Computed values

* single Pt adatom at a square-microfacet (A-type) step on the Co(0001) surface: transition-state theory on r2SCAN+rVV10 with RPBE's prefactor (remark: this method missed its lab check on barriers; only a scale, as the barrier is under 3 kT) rate per path of hopping on the terrace (400 °C) 1.6e+11 s⁻¹
* single Ta adatom at a square-microfacet (A-type) step on the Os(0001) surface: transition-state theory on RPBE with r2SCAN+rVV10's prefactor (remark: the same calculation in r2SCAN+rVV10 missed its lab check on barriers) rate per path of hopping on the terrace (25 °C) 480 s⁻¹, rate per path of hopping on the terrace (100 °C) 42000 s⁻¹, rate per path of hopping on the terrace (250 °C) 7e+06 s⁻¹, rate per path of hopping on the terrace (400 °C) 1.2e+08 s⁻¹
* single Hf atom adsorbed at a close-packed step of Ir(100): transition-state theory on PBEsol with r2SCAN+rVV10's prefactor (remark: the same calculation in r2SCAN+rVV10 missed its lab check on barriers) rate per path of hopping on the terrace (25 °C) 6.2e-09 s⁻¹, rate per path of hopping on the terrace (100 °C) 8.3e-05 s⁻¹, rate per path of hopping on the terrace (250 °C) 4.2 s⁻¹, rate per path of hopping on the terrace (400 °C) 1700 s⁻¹
* single Bi atom adsorbed at a close-packed step of Pt(100): transition-state theory on r2SCAN+rVV10 (remark: this method missed its lab check on barriers; the program warned about an electronic state) rate per path of hopping on the terrace (25 °C) 2.5e-06 s⁻¹, rate per path of hopping on the terrace (100 °C) 0.0098 s⁻¹, rate per path of hopping on the terrace (250 °C) 120 s⁻¹, rate per path of hopping on the terrace (400 °C) 22000 s⁻¹
* a single Fe adatom at a close-packed step of Cu(100): transition-state theory on RPBE with r2SCAN+rVV10's prefactor (remark: the same calculation in r2SCAN+rVV10 missed its lab check on barriers) rate per path of hopping on the terrace (25 °C) 6000 s⁻¹, rate per path of hopping on the terrace (100 °C) 350000 s⁻¹, rate per path of hopping on the terrace (250 °C) 3.7e+07 s⁻¹, rate per path of hopping on the terrace (400 °C) 4.9e+08 s⁻¹
* a single Pt adatom at a B step (with a triangular microfacet) of Hf(0001): transition-state theory on RPBE with PBEsol's prefactor (remark: the same calculation in r2SCAN+rVV10 missed its lab check on barriers) rate per path of hopping on the terrace (25 °C) 5.6e+06 s⁻¹, rate per path of hopping on the terrace (100 °C) 7.3e+07 s⁻¹, rate per path of hopping on the terrace (250 °C) 1.4e+09 s⁻¹, rate per path of hopping on the terrace (400 °C) 6.9e+09 s⁻¹
* isolated Sn adatom at the B-type step (triangular microfacet) on Pd(111): transition-state theory on r2SCAN+rVV10 with PBEsol's prefactor (remark: this method missed its lab check on barriers; the slab's magnetism may be an artefact) rate per path of hopping on the terrace (25 °C) 6.7e+09 s⁻¹, rate per path of hopping on the terrace (100 °C) 2.1e+10 s⁻¹, rate per path of hopping on the terrace (250 °C) 7.4e+10 s⁻¹
* single Ru atom adsorbed at a close-packed step of Ni(100): transition-state theory on RPBE (remark: the same calculation in r2SCAN+rVV10 missed its lab check on barriers; the adatom is metastable, as it's lower once it enters or rearranges the surface) rate per path of hopping on the terrace (25 °C) 0.0069 s⁻¹, rate per path of hopping on the terrace (100 °C) 6.0 s⁻¹, rate per path of hopping on the terrace (250 °C) 13000 s⁻¹, rate per path of hopping on the terrace (400 °C) 970000 s⁻¹